Crystal & Symmetry & Theory & Remark & Net moment [μB per atom] \\
\hline
Ti5C3O2 & R-3m, rhombohedral & r²SCAN & - & 0.00 \\
CaY2Al6 & I4_1/amd, tetragonal & r²SCAN & - & 0.00 \\
zinc-blende beryllium selenide & F-43m, cubic & HSE06+D3 & - & 0.00 \\
Pt4AlSnGe2 & Cmc21 & r²SCAN & - & 0.00 \\
Sc2Hf2ZrGe3 & Cmcm, orthorhombic & r²SCAN & - & 0.00 \\
RbAu & Cmcm & optB86b-vdW & - & 0.00 \\
3R delafossite YCuO2 & - & optB86b-vdW & - & 0.00 \\
Pb8Ti15TcO39N & Cm, monoclinic & r2SCANh & the magnetic order is undecided & 0.03 \\